Sr₂Pr₂FeGa₂ReO₁₂ (C2/c) / DFT (r2SCAN) / formation energy from the elements -2.62 eV atom⁻¹
ZrMoGa₃ (Cm) / DFT (r2SCAN) / formation energy from the elements -0.38 eV atom⁻¹
ZrTaB₂ (Pmc2₁), spin polarization neglected / DFT (r2SCAN) / formation energy from the elements -0.80 eV atom⁻¹
GaMoO₂ (P2₁/m) / DFT (r2SCAN) / formation energy from the elements -1.53 eV atom⁻¹
Mo₃Ge₂ (I4̄2m), spin polarization neglected / DFT (r2SCAN) / formation energy from the elements -0.05 eV atom⁻¹
WSb₂Se₅ (P1) / r2SCAN+rVV10 / formation energy from the elements -0.37 eV atom⁻¹
GaAl4N5 (P21) / DFT (r2SCAN) / formation energy from the elements -1.43 eV atom⁻¹
K₂MoBr₆ (P4/mnc) / r2SCAN+U+rVV10 / formation energy from the elements -1.29 eV atom⁻¹
MnTcF₆ (P2/c) / r2SCAN+U / formation energy from the elements -2.67 eV atom⁻¹
BaCo₂RuO₅ (Cm) / r2SCAN+U / formation energy from the elements -1.69 eV atom⁻¹
GeSe3S (P21) / r2SCAN+rVV10 / formation energy from the elements -0.16 eV atom⁻¹
CaPt₃P₂F₂ (C2/m) / DFT (r2SCAN) / formation energy from the elements -1.83 eV atom⁻¹
Ta₁₅MnC₁₆ (Im3̄m) / DFT (r2SCAN) / formation energy from the elements -0.62 eV atom⁻¹
ScVWO₇ (P2₁/c) / DFT (r2SCAN) / formation energy from the elements -2.78 eV atom⁻¹
silver metasilicate (Ag₂SiO₃) (Cmc2₁) / DFT (r2SCAN) / formation energy from the elements -1.55 eV atom⁻¹
LaGeO2(PO4) (P21) / r2SCAN+rVV10 / formation energy from the elements -2.69 eV atom⁻¹